Computed values

Formula  Symmetry  System  Method  Net spin moment of the cell [μB]  Largest spin moment on one atom [μB]
beta-magnesium molybdate  C2/m, monoclinic  Ta_Mo (site 2 of 2), 1/4 substitution  DFT (r2SCAN)  1  0.373
Rb2MgCl2Br2  I4/mmm, tetragonal  neutral Vac_Mg, 35-atom supercell  DFT (r2SCAN)  2  0.296